At the DFT-LDA level, IrNi (Pmmn) shows a DOS near EF (about ±0.4 eV) of 1.459 states/eV per atom.